Q: What does hybrid DFT (HSE06) give for InAl5As5Sb [Cm]?
A: The shortest Al–neighbor distance in the first coordination shell is 2.424 angstrom and the distance from Al to its farthest first-shell neighbor is 2.648 angstrom.

Task: estimate the DFT-PBEsol result for YScAl₄N₆ [Pm].
Answer: shortest Al–neighbor distance in the first coordination shell 1.998 angstrom and distance from Al to its farthest first-shell neighbor 2.217 angstrom

Task: estimate the DFT-PBEsol result for ordered In₀.₇₅Al₀.₂₅Sb [P2/m].
Answer: shortest Al–neighbor distance in the first coordination shell 2.848 angstrom and distance from Al to its farthest first-shell neighbor 2.872 angstrom

Task: estimate the DFT (r2SCAN) result for MnAlB [C2/m].
Answer: shortest Al–neighbor distance in the first coordination shell 2.165 angstrom and distance from Al to its farthest first-shell neighbor 2.165 angstrom

Task: estimate the DFT (r2SCAN) result for IrNiCu₃Al₅ [Cm].
Answer: shortest Al–neighbor distance in the first coordination shell 2.428 angstrom and distance from Al to its farthest first-shell neighbor 2.960 angstrom

Q: What does hybrid DFT (HSE06) give for AlAu₃O₆ [C2/m]?
A: The shortest Al–neighbor distance in the first coordination shell is 1.888 angstrom and the distance from Al to its farthest first-shell neighbor is 1.958 angstrom.

Task: estimate the DFT (r2SCAN) result for Ba₃Al₂In₄ [C2/m].
Answer: shortest Al–neighbor distance in the first coordination shell 2.808 angstrom and distance from Al to its farthest first-shell neighbor 3.103 angstrom

Q: What does hybrid DFT (HSE06) give for θ-Al2O3 [C2/m]?
A: The shortest Al–neighbor distance in the first coordination shell is 1.753 angstrom and the distance from Al to its farthest first-shell neighbor is 1.999 angstrom.

Q: What does DFT-PBEsol give for ordered In₀.₅Al₀.₂₅Ga₀.₂₅S [C2]?
A: The shortest Al–neighbor distance in the first coordination shell is 2.266 angstrom and the distance from Al to its farthest first-shell neighbor is 2.280 angstrom.

Task: estimate the hybrid DFT (HSE06) result for ordered AgAlS₁.₅Te₀.₅ [C2].
Answer: shortest Al–neighbor distance in the first coordination shell 2.265 angstrom and distance from Al to its farthest first-shell neighbor 2.271 angstrom

Task: estimate the DFT-PBEsol result for CePd₂Al₃In₅ [Cm].
Answer: shortest Al–neighbor distance in the first coordination shell 2.474 angstrom and distance from Al to its farthest first-shell neighbor 3.019 angstrom

Task: estimate the DFT (r2SCAN) result for monoclinic AlNbO4 [C2/m].
Answer: shortest Al–neighbor distance in the first coordination shell 1.838 angstrom and distance from Al to its farthest first-shell neighbor 1.966 angstrom

Q: What does DFT-PBEsol give for Co₂Pt₂NiAl [C2/m]?
A: The shortest Al–neighbor distance in the first coordination shell is 2.539 angstrom and the distance from Al to its farthest first-shell neighbor is 2.648 angstrom.

Q: What does DFT (r2SCAN) give for TaNb₂Ni₂Al₇ [Cm]?
A: The shortest Al–neighbor distance in the first coordination shell is 2.591 angstrom and the distance from Al to its farthest first-shell neighbor is 3.017 angstrom.

Task: estimate the DFT (r2SCAN) result for Ga₂Al₄P₃As₃ [Pm].
Answer: shortest Al–neighbor distance in the first coordination shell 2.366 angstrom and distance from Al to its farthest first-shell neighbor 2.455 angstrom

Task: estimate the DFT (r2SCAN) result for Al₃Te₂Se₂ [C2/m].
Answer: shortest Al–neighbor distance in the first coordination shell 2.539 angstrom and distance from Al to its farthest first-shell neighbor 2.930 angstrom